Computed values

compound, case, functional, remark, result
CF2O_ads on ruthenium (0001), -, rev-vdW-DF2, "some starts fell apart, so it may be short-lived", zero-point energy change on adsorption -0.02 eV; net Bader charge on the adsorbate -0.81 e; work function change on adsorption (one adsorbate per 1.02 nm²) 0.46 eV; highest harmonic wavenumber of the adsorbate 969 cm-1
CH3NCH2* on Al/Sc-terminated Al3Sc(111), -, rev-vdW-DF2, -, zero-point energy change on adsorption 0.02 eV; net Bader charge on the adsorbate -1.47 e; work function change on adsorption (one adsorbate per 1.16 nm²) -0.40 eV; highest harmonic wavenumber of the adsorbate 2969 cm-1
CoI2* on Al/Co-terminated CoAl(110), -, rev-vdW-DF2, -, zero-point energy change on adsorption 0.02 eV; net Bader charge on the adsorbate -1.06 e; work function change on adsorption (one adsorbate per 0.91 nm²) -0.51 eV; highest harmonic wavenumber of the adsorbate 230 cm-1
BHI2 adsorbed on Mo(110), -, rev-vdW-DF2, "some starts fell apart, so it may be short-lived", zero-point energy change on adsorption 0 eV; net Bader charge on the adsorbate -0.19 e; work function change on adsorption (one adsorbate per 1.12 nm²) -0.59 eV; highest harmonic wavenumber of the adsorbate 2633 cm-1
surface-bound SiClF3 on silicon-terminated tetragonal MoSi2(112), -, rev-vdW-DF2, -, zero-point energy change on adsorption 0.02 eV; net Bader charge on the adsorbate -0.05 e; work function change on adsorption (one adsorbate per 1.24 nm²) 0.04 eV; highest harmonic wavenumber of the adsorbate 960 cm-1
Rh(C2H4)2Cp adsorbed on Rh(111), -, rev-vdW-DF2, -, zero-point energy change on adsorption -0.07 eV; net Bader charge on the adsorbate 0.10 e; work function change on adsorption (one adsorbate per 1.57 nm²) -1.12 eV; highest harmonic wavenumber of the adsorbate 3113 cm-1
AlH3_ads on nickel (111), -, rev-vdW-DF2, -, zero-point energy change on adsorption 0.03 eV; net Bader charge on the adsorbate 0.42 e; work function change on adsorption (one adsorbate per 0.85 nm²) -0.64 eV; highest harmonic wavenumber of the adsorbate 1394 cm-1
Cu(111) with adsorbed AlH3(N(CH3)3), -, rev-vdW-DF2, -, zero-point energy change on adsorption 0.03 eV; net Bader charge on the adsorbate 0.32 e; work function change on adsorption (one adsorbate per 0.9 nm²) -1.83 eV; highest harmonic wavenumber of the adsorbate 3043 cm-1
CH3CH2I_ads on platinum (111), -, rev-vdW-DF2, -, zero-point energy change on adsorption -0.01 eV; net Bader charge on the adsorbate 0.42 e; work function change on adsorption (one adsorbate per 1.29 nm²) -1.08 eV; highest harmonic wavenumber of the adsorbate 3041 cm-1
F adatom on Si-terminated NbSi2(10-12), -, rev-vdW-DF2, -, zero-point energy change on adsorption 0.05 eV; net Bader charge on the adsorbate -0.86 e; work function change on adsorption (one adsorbate per 1.53 nm²) -0.03 eV; highest harmonic wavenumber of the adsorbate 485 cm-1
vtms adsorbed on Al-terminated θ-CuAl2(001), "vtms: vinyltrimethylsilane, SiC5H12", rev-vdW-DF2, -, zero-point energy change on adsorption -0.01 eV; net Bader charge on the adsorbate -1.40 e; work function change on adsorption (one adsorbate per 1.46 nm²) -0.05 eV; highest harmonic wavenumber of the adsorbate 3014 cm-1
N2 adsorbed on Si-terminated ZrSi2(021) (axes c < a < b), -, rev-vdW-DF2, -, zero-point energy change on adsorption 0.05 eV; net Bader charge on the adsorbate -0.21 e; work function change on adsorption (one adsorbate per 0.92 nm²) -0.04 eV; highest harmonic wavenumber of the adsorbate 2187 cm-1